| Crystal | Case | Method | Remark | log10 of the upper-bound overall first-order rate of one-step unimolecular decomposition in s⁻¹ at 100 °C | log10 of the upper-bound overall first-order rate of one-step unimolecular decomposition in s⁻¹ at 200 °C | log10 of the upper-bound overall first-order rate of one-step unimolecular decomposition in s⁻¹ at 300 °C | log10 of the upper-bound overall first-order rate of one-step unimolecular decomposition in s⁻¹ at 400 °C | Minimum possible temperature for the overall single-step unimolecular decomposition rate to reach 0.01 s⁻¹ [°C] |
|---|---|---|---|---|---|---|---|---|
| gaseous CH2CNCCH | 10 Pa in 100 Pa N2 | unimolecular rate theory on PBE0-D3(BJ) | the same calculation in ωB97M-V missed its lab check on main-group rates; faster routes may be missing | -34.5 | -23.4 | -16.2 | -11.2 | 755 |